RuIr (P3̄m1, #164) | SCAN | electronic DOS in a window of about ±0.2 eV centered on the Fermi energy 0.781 states/eV per atom | mean carrier speed at the Fermi energy 5.679 10⁵ m/s
MnFePd₂ (Pmmm, #47) | PW91 (remark: not the ground state) | electronic DOS in a window of about ±0.2 eV centered on the Fermi energy 0.796 states/eV per atom | mean carrier speed at the Fermi energy 3.655 10⁵ m/s | spin polarization near the Fermi level -64.30 % | highest spin moment of any atom 3.994 μB
iron arsenide (P6₃/mmc, #194), starting from the P63/mmc structure | GGA-PBEsol | electronic DOS in a window of about ±0.2 eV centered on the Fermi energy 0.888 states/eV per atom | mean carrier speed at the Fermi energy 3.381 10⁵ m/s | spin polarization near the Fermi level -33.54 % | highest spin moment of any atom 0.918 μB [measured: FeAs (MnP type, Pnma): ordered moment 0.5 μB (for Fe, double helix magnetic order)]
Hf₂CSi (R3̄m, #166), at 2 GPa | r²SCAN | electronic DOS in a window of about ±0.2 eV centered on the Fermi energy 0.330 states/eV per atom